First-principles data

Compound	Space group	Functional	Remark	Result
InGaAl2O6	R3	GW (G0W0 from PBE)	-	calculated Eg 5.20 eV
Sc2GeSnO7	Cm	DFT (PBEsol)	doubtful	directionally averaged hole effective mass (harmonic mean) 3.523 mₑ